Simulation summary

According to PBEsol, Ru7Ga3 (space group C2/m) has a mean Ru-site bond distance (CN = 14) of 2.775 Å.